Q: What does HISS give for H_O in low-density a-InGaZnO4 (5.53 g/cm³) (mean over sites) (remark: a learned potential made the glass; not checked against measurements)?
A: The minimum one-step diffusion barrier for H hopping between metal neighbors in the +1 charge state is 1.63 eV and the minimum barrier for a single hop converting M–H to hydroxyl, q = +1 is 1.40 eV.